Calculated properties

| Formula | Case | Method | Remark | Result |
|---|---|---|---|---|
| gaseous Si(OMe)3(OiPr) | name: isopropoxytrimethoxysilane | binary-encounter-Bethe (BEB) theory on Hartree-Fock orbitals with an ωB97M-V threshold | not checked against measurements | peak electron-impact TICS 23.8 Å²; incident electron energy at maximum ionization cross section 85 eV |
| Hf_Zr at the 180° domain wall on (010) in polar orthorhombic Hf0.5Zr0.5O2 (space group Pca2_1) | with the tetragonal pattern kept and the polar layers in register, cations ordered in planes that alternate along c, charge 0, defect at (0.5, 0, 0.5) of the non-polar parent's cell, one defect per 53 Å² of wall, wall moving with oxygen staying in its cation tetrahedron | HSE06 on r2SCAN+rVV10 geometries | not checked against measurements | easier-direction activation barrier for a domain-wall step across the defect 0.167 eV; ΔE‡ of the domain-wall step through the defect, harder direction 0.183 eV; Ea for domain-wall motion past the defect (overall, easy direction) 0.188 eV; overall barrier to wall passage through the defect, higher-barrier direction 0.190 eV; pristine-wall migration barrier for the same area of wall 0.145 eV |
| amorphous SiO2 with 4.1 OH per nm² | H2 adsorbed on a full inhibitor layer of HCOOH (bound by HCOOH + OH* → CHO2* + H2O; 4.1 per nm²), 1.45 nm² cell | transition-state theory on rev-vdW-DF2//r2SCAN+rVV10 | r2SCAN+rVV10 missed its lab check on layers' densities and losses; one patch of a glass that a learned potential made; the slab has a lower form | log10 of the rate coefficient for molecular desorption in s⁻¹ at 150 °C 12.8; log10 of the rate coefficient for molecular desorption in s⁻¹ at 250 °C 12.8; log10 of the rate coefficient for molecular desorption in s⁻¹ at 350 °C 12.8; log10 of the rate coefficient for molecular desorption in s⁻¹ at 450 °C 12.7 |
| wurtzite GaN | Ga-site Mn (Mn_Ga), charge -1, spin 5/2, about C3v symmetry, nucleus: Mn with 4 N at 2.07 to 2.08 Å, part of the defect and with the most spin | r2SCAN on HSE06 geometries | not checked against measurements | ⁵⁵Mn quadrupole coupling constant CQ 1.13 MHz |